[a collision-limit estimate on PBE0-D3(BJ)] gas-phase reaction [Al(OEt)3]2 → 2 Al(OEt)3 (remark: not checked against measurements): log10 of an upper bound on the high-pressure rate constant in s⁻¹ (200 °C) = -9.9, log10 of an upper bound on the high-pressure rate constant in s⁻¹ (300 °C) = -4.5, log10 of an upper bound on the high-pressure rate constant in s⁻¹ (400 °C) = -0.8
[transition-state theory on optB88-vdW//r²SCAN+rVV10 (no better than guessing on published processes)] pristine Ru(0001) compared to β-Si₃N₄(0001) bearing OH (6.0 nm⁻²) and NH (6.0 nm⁻²), initial uptake of bis(ethylcyclopentadienyl)ruthenium after the inhibitor acetylacetone (enol) (100 Pa; a layer with a one-molecule gap in each cell wherever it stays), at 10 Pa precursor (remark: r2SCAN+rVV10 missed its lab check on sticking probabilities; first steps on ideal surfaces, not a film's selectivity; the slab has a lower form; this approach missed its lab check on selectivity; uptake on Ru(0001) may be too high): log10 of the uptake rate on Ru(0001) over that on hydroxylated Si3N4 (150 °C) = 19.0, log10 of the uptake rate on Ru(0001) over that on hydroxylated Si3N4 (250 °C) = 14.5, log10 of the uptake rate on Ru(0001) over that on hydroxylated Si3N4 (350 °C) = 11.2
[DFT-r2SCAN] Al in Fm-3m, interstitial B, in the lowest form on its migration path (remark: the same calculation in PBEsol missed its lab check): isotropic principal value of the elastic dipole (positive if it expands the crystal) = 6.3 eV
[detailed balance with unit sticking on optB88-vdW//rev-vdW-DF2] BCl3 adsorbed on Mo(321) (remark: the same calculation in rev-vdW-DF2 missed its lab check on binding energies; some starts fell apart, so it may be short-lived): log10 of the desorption rate constant in s⁻¹ (200 °C) = -7.8, log10 of the desorption rate constant in s⁻¹ (300 °C) = -3.7, log10 of the desorption rate constant in s⁻¹ (400 °C) = -0.8
[DFT-PBEsol] 2-atom Co cluster on a single sheet of h-BN, most stable configuration found, no reaction with the surface (remark: the same calculation in r2SCAN+rVV10 missed its lab check): binding energy per atom against isolated adatoms (positive if bound) = 1.27 eV, energy to detach one atom as an isolated adatom = 2.54 eV, energy per atom relative to the bulk metal = 3.65 eV, binding energy per atom against free atoms (positive if bound) = 2.17 eV
[CCSD(T)//ωB97X-D3(BJ)] gas-phase ion-pair formation e⁻ + SeMe(SiH3) → Se(SiH3)⁻ + CH3⁺ + e⁻ (remark: not checked against measurements): thermochemical threshold energy at 0 K = 9.77 eV
[RPBE//rev-vdW-DF2] Ni2Zn11 in I-43m (remark: not checked against measurements): harmonic free energy of formation at 200 °C = -0.123 eV/atom, harmonic free energy of formation at 300 °C = -0.120 eV/atom, harmonic free energy of formation at 400 °C = -0.117 eV/atom
[ωB97X-D3(BJ)] gaseous SiCpF3, name: (cyclopentadienyl)trifluorosilane: shortest Si-C distance (center to ligand) = 1.849 Å, longest Si-C distance (center to ligand) = 3.524 Å, Si-F distance (center to ligand) = 1.579 Å, smallest Cp-Si-F angle = 88 degrees, largest Cp-Si-F angle = 122 degrees, smallest F-Si-F angle = 107 degrees
[HSE06 on r²SCAN geometries] amorphous In-Ga-Zn oxide (In:Ga:Zn = 5:1:3), O atom (bonded to 3 In and 1 Zn; 3.26 Å from the defect) at an O vacancy (charge +2; the missing O was bonded to 1 In, 1 Ga and 2 Zn; nearest metals Zn at 2.0 Å, Zn at 2.3 Å, In at 2.6 Å, Ga at 2.9 Å and Ga at 3.2 Å) (remark: such values missed their lab check; a learned potential made the glass; includes a lasting rearrangement of the glass): quadrupole coupling C_Q of ¹⁷O = 2.42 MHz
[PBE0-D3(BJ)] gas-phase reaction SiCl2I2 → SiCl2 + I2 (remark: the same calculation in ωB97M-V missed its lab check on main-group barriers): activation enthalpy at 298 K (one step) = 300.5 kJ/mol, activation entropy at 298 K and 1 bar (one step) = 20 J/(mol K)
[DFT-PBEsol] Pt_3 cluster adsorbed on Ir(111), most stable configuration found, no reaction with the surface (remark: the same calculation in r2SCAN+rVV10 missed its lab check; the program warned about an electronic state): binding energy per atom against free atoms (positive if bound) = 5.76 eV
[DFT-HSE06] interstitial H near the interface of Al2O3 on As-terminated In0.5Ga0.5As(001), 9.2 Å into the In0.5Ga0.5As from interface 1, the upper As-terminated (001) face of In0.5Ga0.5As against Al2O3, bonded to 1 As + 1 In at charge +1, bonded to 1 Ga at charge -1 (remark: one site in one model; a metastable level; its depth differs with its charge; this method missed its lab check): transition level above valence band of In0.5Ga0.5As (0/-1) = 0.41 eV, transition level below conduction band of In0.5Ga0.5As (0/-1) = 0.11 eV, transition level above valence band of amorphous Al2O3 (0/-1) = 4.47 eV, transition level below conduction band of amorphous Al2O3 (0/-1) = 0.97 eV
[PBE0-D3(BJ)//ωB97X-D3(BJ)] the reactant complex of the gas-phase abstraction Ni(tmeda)Cl2 + H → Ni(tmeda)Cl + HCl, doublet; tmeda: tetramethylethylenediamine (remark: not checked against measurements): enthalpy at 298 K relative to the separated reactants = -98.0 kJ/mol
[DFT-r2SCAN] amorphous phase of In-Ga-Zn-O with 3:1:1 cation stoichiometry, O atom (bonded to 1 In, 1 Ga and 2 Zn; 2.85 Å from the defect) at an O vacancy (charge 0; the missing O was bonded to 3 In and 1 Ga; nearest metals Ga at 1.6 Å, In at 1.8 Å, In at 2.4 Å, In at 2.7 Å and In at 3.4 Å) (remark: not checked against measurements; a learned potential made the glass; with the core hole its sign may differ): initial-state O 1s binding-energy shift (relative to its element's mean in the defect-free film) = -0.15 eV, initial-state O 1s binding-energy shift (relative to the same atom without the defect) = -0.14 eV
[transition-state theory with Eckart tunneling on PBE0-D3(BJ)//ωB97X-D3(BJ)] gas-phase formation of RhH(CO)₂ and AlH₂Cl from RhCl(CO)₂ and AlH₃ via ligand exchange (remark: not checked against measurements; in ωB97M-V at 300 °C it's limited by collisions, so only an upper bound; overstated, as the saddle lies below the reactants; the pair may be trapped as a complex): log10 of the rate constant in cm³ molecule⁻¹ s⁻¹ (100 °C, high-pressure limit) = -9.4, log10 of the rate constant in cm³ molecule⁻¹ s⁻¹ (200 °C, high-pressure limit) = -9.3, log10 of the rate constant in cm³ molecule⁻¹ s⁻¹ (300 °C, high-pressure limit) = -9.3, log10 of the rate constant in cm³ molecule⁻¹ s⁻¹ (400 °C, high-pressure limit) = -9.2
[r²SCAN on r²SCAN+rVV10 geometries] amorphous SiO₂ structure of typical density obtained via bond-switching moves, one Ne atom (remark: the same calculation in r2SCAN+rVV10 missed its lab check on average over such films; the glass is a bond-switching model; in some cells the top is approximate, as no saddle converged): barrier to permeation (highest point of the easiest path through the glass, relative to the free gas, median over 5 cells) = 0.21 eV, barrier to diffusion (highest point of the easiest path through the glass, relative to the lowest site, median over 5 cells) = 0.28 eV